formula, symmetry, functional, volume per atom [Å3/atom]
monoclinic Sr2LaAgSe4, No. 10, r2SCAN+rVV10, 28.4
orthorhombic La3InSn2, No. 62, r²SCAN, 32.6
cubic ScVZn4, No. 216, r²SCAN, 15.3
rhombohedral Ag3Mn3VS8, No. 166, r²SCAN, 18.2
triclinic RbAuI6, No. 2, r2SCAN+rVV10, 40.9
rhombohedral MgMnSc4S8, No. 160, r²SCAN, 21.7
monoclinic Fr3LiIrO4, No. 15, r²SCAN, 21.8
AuZnSb, F-43m, r²SCAN, 21.7
monoclinic Sc8Cu2Al, No. 12, r²SCAN, 21.1
tetragonal NbRhPdPt, No. 119, r²SCAN, 15.2
orthorhombic SrCuZrS3, No. 63, r²SCAN, 20.2
orthorhombic Dy6Co2Al, No. 71, r²SCAN, 24.2